boron nitride, boron recoil atom, hexagonal BN structure, bonded to 3 N, 192-atom cell at 0 K, at r2SCAN+rVV10's lattice, kicked about 3° off [11-20], 33° from pointing at a bonded neighbour, on a line that passes 0.1 Å from the B atom 2.5 Å ahead, one trajectory after a recoil of 81 eV by r2SCAN (remark: not checked against measurements) => energy stored in the relaxed damage 11.16 eV
aluminum antimonide in F4̄3m, #216, aluminum recoil atom, single 11.9 eV recoil event in a 144-atom cell at 0 K, 4-fold Sb coordination, launched ~3° from [110] and 38° from the vector to a bonded neighbour, initial line of flight passing 0.2 Å from the Al atom 4.4 Å ahead by PBEsol on r2SCAN geometries (remark: not checked against measurements) => energy stored in the relaxed damage 2.24 eV
antimony telluride, tellurium recoil atom, tetradymite structure, 6 bonded Sb neighbours, 140-atom simulation cell, 0 K, lattice from r2SCAN+rVV10, PKA velocity along [-0.35 1 -0.65 0.03], misaligned 36° from the nearest bond direction, straight-line closest approach 0.9 Å to the Te atom 4.2 Å downstream, single MD trajectory after a 10.9 eV recoil by PBEsol on r2SCAN geometries (remark: not checked against measurements) => energy stored in the relaxed damage 0.99 eV
gallium antimonide in F4̄3m, #216, gallium recoil atom, E_recoil = 7.57 eV, single run, T = 0 K, N = 144 atoms, CN = 4 (Sb), PKA direction [0.27 -0.77 1], 48° off the PKA→Sb bond vector, impact parameter b = 1.1 Å to Ga 4.2 Å ahead by PBEsol on r2SCAN geometries (remark: not checked against measurements) => energy stored in the relaxed damage 3.18 eV